Computed values

diamond cubic Si (Fd-3m), Sn on Si's site next to interstitial C, charge +1, spin 1/2, about Cs symmetry, nucleus: Si with 1 C at 1.78 Å and 3 Si at 2.31 to 2.65 Å, 1.78 Å from the atom with the most spin; HSE06 hybrid DFT (remark: sensitive to the k-mesh; rough, as it's sensitive to the k-mesh; the isotropic part lacks core polarization); isotropic HFCC of ²⁹Si: 38.9 MHz; ²⁹Si anisotropic HFCC A_aniso (A∥ = A_iso + 2A_aniso): -0.91 MHz
cyclo[CH2CH2CH2CH2CH2]* to cyclo[CH2CH2CH2CH2CH]* + H* over Ni-terminated δ-Ni2Si(100) (axes b < a < c); optB88-vdW//rev-vdW-DF2 (remark: not checked against measurements); reaction energy with each species adsorbed separately: 0.43 eV
a-Si3N4 with 4.3 NH2/nm² and 4.3 NH/nm², RuO4 adsorbed on a full inhibitor layer of methanesulfonic acid (bound by MeSO3H + NH2* → CH3SO3* + NH3; 3.4 per nm²), less one molecule per cell,, A = 1.16 nm² per cell; r²SCAN+rVV10 (remark: one patch of a glass that a learned potential made; the slab has a lower form); minimum interatomic distance between O of the adsorbed molecule and H of the substrate surface: 2.24 angstrom; z-position of the precursor Ru relative to the top heavy atom of the undisturbed layer: -0.7 angstrom; net Bader charge of the adsorbed molecule: -0.18 e
2H-aluminum nitride, complex formed by H in an interstitial position and H in an interstitial position (H_i–H_i), charge -1, spin 1/2, about C3v symmetry, nucleus: Al with 4 N at 1.87 to 1.90 Å and 1 H at 2.00 Å, 2.0 Å from the atom with the most spin, mean of 3 alike; PBEsol on HSE06 geometries (remark: this charge is never the stable one; the isotropic part lacks core polarization); ²⁷Al Fermi contact coupling A_iso: -1.53 MHz; b(²⁷Al) = (A∥ − A_iso)/2: 1.30 MHz
La,Ta-codoped polar orthorhombic ZrO2 (Pca2₁) with 12.5% La and 12.5% Ta on the cation sites, at zero stress, single quasirandom Zr24La4Ta4O64 supercell without domain walls, tensor axes: 1 long axis, 3 along P (P = 0 in fluorite); DFT (PBEsol) (remark: not checked against measurements; the polar phase is strongly distorted; functionals disagree widely); piezoelectric coefficient e33: -2.68 C/m2
formation of a rearranged Sc(SiH3)Cl⁺ ion via e⁻ + Sc(SiH3)Cl2 → Sc(SiH3)Cl⁺ + Cl + 2e⁻ in the gas phase; r²SCAN-D4//ωB97X-D3(BJ) (remark: not checked against measurements); 0 K thermochemical limit for the reaction: 11.74 eV
amorphous oxide with a metal composition of In:Ga:Zn = 2:2:1, O atom (bonded to 2 In and 1 Ga; to 3 In and 1 Ga without the defect; 3.77 Å from the defect) at interstitial H (charge -1; as a hydroxyl; nearest metals Ga at 2.4 Å, In at 2.4 Å, Zn at 2.5 Å, Zn at 2.7 Å and In at 3.1 Å); HSE06 on r²SCAN geometries (remark: such values missed their lab check; a learned potential made the glass; metals trap two of the electrons, and in HSE06 such forms are almost never as stable as charge +1; includes a lasting rearrangement of the glass); ¹⁷O quadrupole coupling C_Q (eQV_zz/h): 5.24 MHz
CH3C(CH3)NC on the mixed nickel/silicon-terminated NiSi (111) surface; RPBE//rev-vdW-DF2 (remark: the same calculation in rev-vdW-DF2 missed its lab check); formation energy referenced to gas-phase CH4, NH3 and H2: 5.23 eV
H-terminated Si(001)-(2×1), reaction SnCl2(g) + H* → SnHCl2* (insertion in a surface bond) at a surface Ge atom next to Si, in-plane supercell area of 2.36 nm²; rev-vdW-DF2//r²SCAN+rVV10 (remark: not checked against measurements); E(TS) − E(adsorbed reactants): 1.41 eV; transition-state energy relative to the separated reactants: 0.77 eV; backward energy barrier: 1.27 eV; overall barrier height, max(Ej − Ei) over all states i and later states j: 1.41 eV
SiCl4* on Si-terminated TiSi(210) (cell axes b < c < a); rev-vdW-DF2 (remark: this method missed its lab check); adsorption energy E_ads (negative = bound): -0.57 eV; formation energy referenced to gas-phase HCl, SiH4 and H2: -3.72 eV
MgSiO3 in non-crystalline form, reaction Si-O + HF → Si-F + H-O of one molecule with one Si-O bond, one typical bond, r(Si–O) = 1.62 Å, CN(attacked Si) = 4 O, CN(leaving O) = 1 Si + 2 Mg, θ at O = 98°, 130° relative to the bond; r²SCAN+rVV10 (remark: a learned potential made the glass; other bonds change too); zero-point contribution to the precursor-state energy (referenced to the gas-phase molecule and pristine glass): 0.05 eV; ΔZPE of reaction (vs. free molecule + bare glass): 0.10 eV
3C-silicon carbide (F-43m), Cl atom occupying a C lattice site (ClC), atoms exchanged with reservoirs of the pure elements; r²SCAN with HSE06 band edges (remark: not converged with the cell's size; an unsure finite-size correction; not checked against measurements); ΔHf (EF = E_VBM + Eg/2): 3.24 eV; preferred defect charge q with the electron chemical potential at mid-gap: 3 e
amorphous In-Ga-Zn oxide (In:Ga:Zn = 1:2:1), O atom (bonded to 1 In, 2 Ga and 1 Zn; to 2 Ga and 1 Zn without the defect; 2.57 Å from the defect) at an O vacancy holding two H (charge 0; as two H on metals; the missing O was bonded to 1 Ga and 3 Zn; nearest metals Zn at 1.7 Å, Zn at 1.9 Å, Zn at 1.9 Å, Ga at 2.4 Å and In at 3.5 Å); r2SCAN meta-GGA (remark: not checked against measurements; a learned potential made the glass; includes a lasting rearrangement of the glass; with the core hole its sign may differ); initial-state oxygen 1s core-electron binding energy minus its mean value in the film without defects: -0.03 eV; ΔEB(O 1s, initial state) with respect to the same site in the defect-free cell: -0.03 eV
substitutional W at the Co site 0.9 Å below the Co/Si-terminated CoSi(100) surface; rev-vdW-DF2; W height above the topmost atoms of the clean surface: -0.63 angstrom; off-site relaxation distance of tungsten: 0.27 angstrom; nearest W–Si separation: 2.47 angstrom; nearest W–Co separation: 2.68 angstrom; q_Bader(W): 0.24 e; largest atomic displacement in the host lattice: 0.39 angstrom
thermal ABC-type ALD of Al3Ti (A = Ti(C6H6)2, B = Al(CH3)2Cl, C = H2) on Al-terminated Al3Ti(110), doses: 10 Pa for 2 s then 100 Pa for 10 s then 100 Pa for 10 s, with 5 s purges; a mean-field microkinetic model on optB88-vdW//rev-vdW-DF2 (worse than guessing on published processes) (remark: this model missed its lab check; the model has no sink for the precursor's carbon, so any that stays limits growth; no growth of Al3Ti, with solid TiC favoured; that may be false, as this functional puts deposition too far uphill; the co-reactant alone keeps depositing its own metal; not yet steady); net growth per cycle of aluminum at a deposition temperature of 300 °C: 0.012 atoms/nm²; net growth per cycle of titanium at a deposition temperature of 300 °C: 0.00 atoms/nm²
amorphous oxide with a metal composition of In:Ga:Zn = 3:1:1, In atom (bonded to 5 O; 3.67 Å from the defect) at an O vacancy holding two H (charge 0; as two H on metals; the missing O was bonded to 3 In and 1 Ga; nearest metals Ga at 1.8 Å, In at 2.3 Å, In at 2.7 Å, In at 2.7 Å and In at 3.4 Å); LAK on r²SCAN geometries (remark: such values missed their lab check, which had only other elements; a learned potential made the glass); ¹¹⁵In quadrupolar coupling constant C_Q: -299 MHz
gaseous SnH3Br, name: bromotrihydridotin; ωB97M-V//ωB97X-D3(BJ); Br 4p character of the orbital vacated on vertical ionization: 88 %; H 1s character of the orbital vacated on vertical ionization: 10 %; rms radius of the hole orbital for vertical ionization: 1.6 angstrom
bare Mo(110) surface, tricarbonyl(trimethylenemethane)ruthenium adsorbed on a full inhibitor layer of (dimethylamino)trimethylsilane (bound by SiMe3(NMe2) → SiC5H14N* + ½ H2; 2.0 per nm²), less one molecule per cell,, A = 1.54 nm² per cell; rev-vdW-DF2//r²SCAN+rVV10 (remark: not checked against measurements; the adsorbed molecule has taken so much charge that it has all but reacted); energy change on adsorption of the intact molecule (negative if bound): -5.05 eV
the gas-phase dissociative ionization e⁻ + GaMe(OMe)2 → Ga(OMe)2 + CH3⁺ + 2 e⁻; B2GP-PLYP-D3(BJ)//ωB97X-D3(BJ) (remark: not checked against measurements); 0 K thermochemical limit for the reaction: 12.97 eV
reaction MoCp2* + H* → Mo(Cp)* + CpH* on Si-terminated Mo3Si(110); harmonic transition-state theory on optB88-vdW//rev-vdW-DF2 (remark: the same calculation in rev-vdW-DF2 missed its lab check on barriers; the saddle is only one stage's, and another may be higher; DFT didn't follow the whole path); log10 of the site-normalized forward rate constant in s⁻¹ at unit coverages, 200 °C: 7.6; log10 of the site-normalized forward rate constant in s⁻¹ at unit coverages, 300 °C: 8.7; log10 of the site-normalized forward rate constant in s⁻¹ at unit coverages, 400 °C: 9.4; log₁₀(k_−1/s⁻¹), reverse step, per site with θ = 1 for each reacting adsorbate, T = 300 °C: -3.6
α-quartz silica, complex formed by a P atom occupying a Si lattice site and a B atom occupying a Si lattice site (PSi–BSi), charge +1, spin 1/2, about C1 symmetry, nucleus: O with 1 B at 1.46 Å and 1 Si at 1.67 Å, 2.17 Å from the atom with the most spin; HSE06 hybrid DFT; isotropic hyperfine parameter a for ¹⁷O: -54.2 MHz; ¹⁷O dipolar hyperfine coupling T (A∥ = a_iso + 2T): -71.5 MHz; ¹⁷O CQ: 7.66 MHz; asymmetry of the EFG tensor: 0.59; Voronoi spin population of the atom: 0.434 electrons; local s-channel spin population (PAW-sphere projection): 0.010 electrons
CF4_ads on rhodium (211); r²SCAN+rVV10//rev-vdW-DF2 (remark: the same calculation in rev-vdW-DF2 missed its lab check on binding energies; the slab's lower magnetic state isn't used); harmonic-oscillator adsorption free energy at 10 Pa, 200 °C: 0.77 eV; harmonic-oscillator adsorption free energy at 10 Pa, 300 °C: 0.97 eV; harmonic-oscillator adsorption free energy at 10 Pa, 400 °C: 1.17 eV
Pca2_1 ZrO2:Mo with 6.25% Mo and 3.12% charge-compensating vacancies, both on the cation sublattice, unstressed, a single quasi-random Zr29Mo2O64 supercell, uniform P reversal in which polar and spacer layers trade places; r2SCAN meta-GGA (remark: not checked against measurements); ΔE(reversed − initial), same dopant site occupancy: 11.5 meV per formula unit; half of the polarisation reversal 2P_s along the c-axis: 52.3 μC/cm2
free-standing 2H-MoS2 monolayer with B at the S site; rev-vdW-DF2 (remark: a lower bound, as the guest's own compounds aren't counted; not checked against measurements); Mo-rich formation energy for charge state q = 0, with boron supplied from α-B: 2.67 eV; S-rich formation energy for charge state q = 0, with boron supplied from α-B: 4.01 eV
elementary step CH3CH2CH2CH3* + * → CH3CH2CH2CH2* + H* on CoSi2(111) with Si termination; RPBE//rev-vdW-DF2 (remark: not checked against measurements); reaction energy with each species adsorbed separately: 0.10 eV
Ir bulk crystal (Fm-3m), etch reaction Ir(s) + 2 HCl(g) + CO(g) → IrCl2(CO)(g) + H2(g); RPBE//r²SCAN+rVV10 (remark: only r2SCAN+rVV10 has a lab check's verdict); ΔE_overall per atom removed: 0.78 eV
SiHCl3 adsorbed on the silicon-terminated (021) face of the C49 polymorph of TiSi2 (a axis shortest, b axis longest); RPBE//rev-vdW-DF2 (remark: the same calculation in rev-vdW-DF2 missed its lab check); adsorption energy E_ads (negative = bound): 0.19 eV; formation energy referenced to gas-phase HCl, SiH4 and H2: -1.95 eV
tetragonal P42/nmc Hf0.5Zr0.5O2 with Mg substituting 3.12% of the cation sites and charge-compensating vacancies on 1.56% of the O sites, polar-phase (111) in-plane lattice, ε∥ = +2%, this phase in its lowest-energy epitaxial orientation, single quasirandom Zr16Hf15MgO63 supercell; r²SCAN+rVV10 (remark: the tetragonal cell is distorted, and is tetragonal only on average); mean BEC of Mg: 2.24 e; mean BEC of Hf: 5.20 e; mean BEC of Zr: 5.30 e; mean BEC of O: -2.62 e
the gas-phase dissociative electron attachment e⁻ + CuCp(thf) → CuCp⁻ + THF, thf: tetrahydrofuran; B2GP-PLYP-D3(BJ)//ωB97X-D3(BJ) (remark: not checked against measurements; a structure keeps a stray imaginary mode); 0 K thermochemical limit for the reaction: 0.39 eV
Y_Hf–V_O complex at the head-to-tail 90° (011) domain wall in orthorhombic Pca21 HfO2, a twin that exchanges b and c, by the operation (a,c,b), charge +1, defect at (0.5, 0, 0.5) and (0.25, -0.25, 0.75) of the non-polar parent's cell, 3-fold O site, one defect per 74 Å² of wall; LDA on r²SCAN+rVV10 geometries (remark: not checked against measurements; the periodic cell distorts the wall's potential step; uncorrected for its images' field, which can attract the wall); defect energy offset between the two domains, magnitude: 0.124 eV
Cr–Ir pair (neutral atoms, isolated), lowest-energy spin-unrestricted solution found; scalar-relativistic r²SCAN; net number of unpaired spins at a separation of 1.3 Å: 3; net number of unpaired spins at a separation of 1.4 Å: 3; net number of unpaired spins at a separation of 1.5 Å: 3; net number of unpaired spins at a separation of 1.6 Å: 3; net number of unpaired spins at a separation of 1.8 Å: 3
gas-phase reaction V(OiPr)4 + H2O → V(OH)(OiPr)3 + iPrOH; ωB97M(2)//PBE0-D3(BJ) (remark: not checked against measurements); enthalpy change of the reaction at 298 K: 20.5 kJ mol⁻¹